Calculated properties

Q: What does Boltzmann equation in r2SCAN give for LiNbO2 (space group P63/mmc) (temperature: 300)?
A: The directionally averaged lattice thermal conductivity κ_L at 300 K from the r2SCAN phonon BTE is 20.12 W/m·K, the smallest principal value of the lattice thermal conductivity tensor at 300 K calculated with the r²SCAN functional is 5.30 W/m·K, the lattice thermal conductivity anisotropy ratio κ_max/κ_min at 300 K (BTE, r2SCAN) is 5.20, the average phonon broadening relative to mode frequency at 300 K from the BTE with the r2SCAN functional is 1.62 % and the wave-like tunneling fraction of the lattice thermal conductivity at 300 K from the Boltzmann transport equation with r2SCAN is 0.83 %.